compound	space group	system	functional	remark	result
rhombohedral Na2AgTlF6	R3, rhombohedral	neutral thallium self-interstitial (Tl(i)), relative to the pure elements, supercell of 30 atoms	PBEsol+D3	doubtful: it includes the strain energy of another functional's geometry	ΔE_f 0.26 eV
tetragonal Fr2PtH2	I4/mmm, tetragonal	-	DFT-PBEsol	-	effective mass of electrons 0.31 m₀
orthorhombic Rb2CuTaS4	Fddd, orthorhombic	neutral tantalum antisite on the copper site (TaCu), relative to the pure elements, supercell of 32 atoms	hybrid DFT (HSE06)	doubtful: it includes the strain energy of another functional's geometry	ΔE_f 0.82 eV
MoPt5Cu4	P4/mmm	(110) surface, 3.9 Å film	DFT (r2SCAN)	-	work function Φ 5.24 eV
cubic SrRhAs	P2_13, cubic	(001) surface, 9.7 Å slab	hybrid DFT (HSE06)	doubtful: it includes the strain energy of another functional's geometry	surface formation energy 1.03 J/m2
Ga7As5Sb2	P1	neutral As-on-Sb antisite (site 2 of 2), 28-atom cell, from the pure elements	AM05	doubtful: it includes the strain energy of another functional's geometry	ΔE_f -0.43 eV
orthorhombic Tl2TiO3	Pnma, orthorhombic	(100) surface, 18.9 Å slab	hybrid DFT (HSE06)	doubtful: the cells may differ in a second way, such as a distortion that only some of them made, so their differences needn't come from the stated change	computed electronic band gap 3.05 eV
Sc2NbPt9	P4/mmm	Ni substituting for Pt (site 2 of 4), 1 in 18	SOGGA11	-	near-Fermi-level density of states (DOS, window half-width ≈ 0.4 eV) 0.445 states/eV per atom